crystal & space group & system & functional & remark & result \\
\hline
Ti2V3N5 & C2/m & (31-2) surface & r²SCAN & - & surface formation energy 1.5 J m-2 \\
tetragonal BaOs2O6 & P4/mmm, no. 123 & - & r²SCAN & - & magnetization M 0.0 μ_B/atom \\
tetragonal Ba3Cd2Sc2P2O5 & I4/mmm, no. 139 & - & r²SCAN & - & crystallographic density Dx 5.64 g/cc; energy above the lowest-energy combination of other phases -6 meV per atom; cohesive energy 5.16 eV/atom \\
triclinic OsCl5 (osmium pentachloride) & P-1, no. 2 & - & r²SCAN+rVV10 & - & calculated band gap Eg 0.9 eV \\
orthorhombic Ti2BC & Pmma, no. 51 & - & r²SCAN & - & volume per atom 11 A^3/atom \\
trigonal CuF (copper(I) fluoride) & P3121, no. 152 & - & r²SCAN & - & magnetization M 0.0 μ_B/atom \\
triclinic Li2IrTeSe5 & P-1, no. 2 & - & r²SCAN & - & total DOS at the Fermi energy 0.18 per eV per atom \\
Mn2VO5 & C2/c & - & r²SCAN+U & - & crystallographic density Dx 4.06 g/cc \\
Fe8Ga3O16 & Cmc21 & - & r²SCAN+U & - & crystallographic density Dx 5.26 g/cc; energy above the lowest-energy combination of other phases 57 meV per atom \\
hexagonal YHg2 & P6/mmm, no. 191 & - & r²SCAN & - & bulk modulus B 74 GPa \\
YMo & C2/m & - & r²SCAN & the magnetic order is undecided & site magnetic moment (max.) 0.40 μ_B; magnetization 0.02 T; spin polarization ratio at the Fermi energy (absolute value) 7 %; energy gain of the FM state over the most stable alternative spin configuration -3 meV per magnetic atom \\
orthorhombic CaTh2Sc & Pmmn, no. 59 & - & r²SCAN & - & crystallographic density Dx 7.03 g/cc; energy above the lowest-energy combination of other phases 56 meV per atom; cohesive energy 4.44 eV/atom; total DOS at the Fermi energy 1.31 per eV per atom \\
orthorhombic PtAu2ZrO5 & Pnma, no. 62 & - & r²SCAN & - & volume per atom 13 A^3/atom \\
tetragonal SmAuAl3 & I4mm, no. 107 & temperature: melting, phases: both & ab initio molecular dynamics (r²SCAN, at a learned potential's melting point) & with its light atoms made heavier & mean atomic D_liq at the calculated Tm (ab initio MD) 2.5 10⁻⁵ cm²/s \\
orthorhombic Cs2AgNbSe4 & Fddd, no. 70 & - & HSEsol & - & formation energy per atom -1.1 eV/atom \\
CrCoGa4 & P4/mmm & - & r²SCAN & - & magnetization M 0.0 μ_B/atom \\
trigonal ZnBeWMoN4 & P3m1, no. 156 & - & derived from r²SCAN and from AFQMC on cohesion (with the RPA's size correction) & - & AFQMC cohesive energy density 0.582 eV/Å³ \\
trigonal Sc2SbNSe3 & P-3m1, no. 164 & - & diffusion Monte Carlo on cohesion (with LDA's fixed nodes) & - & DMC cohesive energy 4.39 eV/atom \\
monoclinic CaTi5Ag & C2/m, no. 12 & - & r²SCAN & - & magnetization M 0.0 μ_B/atom \\
monoclinic Bi4TeS5 & P21/c, no. 14 & - & r²SCAN+rVV10 & - & crystallographic density Dx 6.69 g/cc; energy above the lowest-energy combination of other phases 25 meV per atom; cohesive energy 3.21 eV/atom \\
monoclinic Co2Ni4B & C2/m, no. 12 & - & r²SCAN & - & calculated band gap Eg 0.0 eV \\
tetragonal FeSe (iron selenide) & P4/nmm, no. 129 & - & r²SCAN & - & shear modulus 14 GPa; Young's modulus 34 GPa \\
tetragonal Fe4Co3Ni & P4/mmm, no. 123 & (101) facet & r²SCAN & - & surface formation energy 2.6 J m-2 \\
YNi2Pd4 & Cmmm & (171) surface & PBEsol & - & E_vac − EF 4.5 eV \\